Computed values

LaAuSn (space group P6_3mc, No. 186)
functional: r2SCAN
La RMS displacement per axis at 0 K: 0.038 Å
Au RMS displacement per axis at 0 K: 0.042 Å
Sn RMS displacement per axis at 0 K: 0.038 Å

ordered CuAlTe0.5S1.5 (space group C2, No. 5)
functional: r2SCAN
Cu RMS displacement per axis at 0 K: 0.053 Å
Al RMS displacement per axis at 0 K: 0.052 Å
Te RMS displacement per axis at 0 K: 0.037 Å
S RMS displacement per axis at 0 K: 0.050 Å